| formula | symmetry | case | functional | remark | result |
|---|---|---|---|---|---|
| Cs2Fe4Sb3P | Amm2 | - | HISS | - | density of states within about 0.4 eV of the Fermi level 0.308 states/eV per atom; spin polarisation near the Fermi level 59.21 %; largest spin moment on one atom 2.997 μB |
| Ta-W-Mo compound Ta$_{2}$W$_{3}$Mo$_{2}$ | C2/m | - | r2SCAN+SOC | - | density of states within about 0.4 eV of the Fermi level 0.433 states/eV per atom |
| Mn-Ag-Cu-Al compound MnAgCuAl | F$\bar{4}$3m | - | SOGGA | doubtful | density of states within about 0.4 eV of the Fermi level 0.348 states/eV per atom; spin polarisation near the Fermi level -21.77 % |
| TaMo2SnS8 | P-6m2 | neutral Mo vacancy, 36-atom cell | SCAN+rVV10 | - | density of states within about 0.4 eV of the Fermi level 0.246 states/eV per atom |
| Mg4CuIn | C2/c | Zn substituting for Mg (13-fold site), 1 in 16 | PBEsol | - | density of states within about 0.4 eV of the Fermi level 0.370 states/eV per atom |
| Hf2TaNbO8 | Cmm2 | - | PBEsol | - | density of states within about 0.4 eV of the Fermi level 0.537 states/eV per atom |
| La-Y-Sn compound La$_{2}$YSn | P4/mmm | neutral Y-on-Sn antisite defect ($\mathrm{Y_{Sn}}$), 32 atoms per supercell | HSE06 | - | density of states within about 0.4 eV of the Fermi level 0.969 states/eV per atom |
| Ir-Sn compound Ir$_{5}$Sn$_{7}$ | I4mm | - | r2SCAN+rVV10 | - | density of states within about 0.4 eV of the Fermi level 0.348 states/eV per atom |
| Ta-W-Mo compound Ta$_{3}$W$_{2}$Mo$_{3}$ | R$\bar{3}$m | neutral Ta vacancy defect ($\mathrm{Vac_{Ta}}$), 32 atoms per supercell | PBEsol | - | density of states within about 0.4 eV of the Fermi level 0.676 states/eV per atom |
| NaLi$_{3}$B$_{4}$C$_{4}$ | P$\bar{6}$m2 | - | r2SCAN | - | density of states within about 0.4 eV of the Fermi level 0.032 states/eV per atom; shear modulus (Hill average) 116.2 GPa; Young's modulus (Hill average) 278.3 GPa; elastic constant C11 610.4 GPa; elastic constant C12 83.80 GPa; elastic constant C13 -4.71 GPa |
| Ti$_{5}$Se$_{4}$ (titanium selenide) | I4/m | Cl-on-Se substitution ($\mathrm{Cl_{Se}}$), sublattice concentration 1/12 | r2SCAN+SOC | - | density of states within about 0.4 eV of the Fermi level 0.703 states/eV per atom |
| Sc$_{4}$Ru$_{3}$Si (scandium ruthenium silicide) | P4/mmm | neutral interstitial O atom ($\mathrm{O_{i}}$), 32 atoms per supercell | TM | - | density of states within about 0.4 eV of the Fermi level 0.502 states/eV per atom |
| WSi2C3 | P3m1 | - | HSE12s | - | density of states within about 0.4 eV of the Fermi level 0.230 states/eV per atom |
| Mg-Sc-Au-Zn compound Mg$_{2}$Sc$_{2}$Au$_{3}$Zn | P$\bar{4}$m2 | neutral Au vacancy defect ($\mathrm{Vac_{Au}}$) (site 3 of 3), 32 atoms per supercell | r2SCAN+SOC | - | density of states within about 0.4 eV of the Fermi level 0.493 states/eV per atom |
| Mg-Sc-In compound MgSc$_{2}$In | Cmcm | - | HSE06 | - | density of states within about 0.4 eV of the Fermi level 0.538 states/eV per atom |
| Sc$_{3}$Pt$_{3}$CuGe$_{2}$ (scandium platinum copper germanide) | P31m | - | r2SCAN | - | density of states within about 0.4 eV of the Fermi level 0.482 states/eV per atom |